DFT results

| Compound | Space group | Functional | Remark | Energy of mixing from Cu3BiSe4 and Au3BiSe4 in the I-42m structure [meV/atom] |
|---|---|---|---|---|
| Au2BiCuSe4 | I-42m, #121 | PBEsol | doubtful: the cell and its end members may not have kept one structure | 1.033 |